- orthorhombic GeSi5 (100) surface (Imm2), 3.9 Å layer with hydrogen surface passivation: DFT (PBE) CBM depth below vacuum 2.82 eV